Computed values

Crystal	Case	Theory	Result
gaseous CH3Cl⁺	doublet, cation of: chloromethane	ωB97X-D3(BJ)	energy of zero-point vibrations 0.925 eV; lowest harmonic vibrational frequency 482 1/cm; highest normal-mode frequency (harmonic) 3131 1/cm
gaseous AlO(OH)⁻	doublet, anion of: hydroxooxoaluminium	ωB97X-D3(BJ)	energy of zero-point vibrations 0.422 eV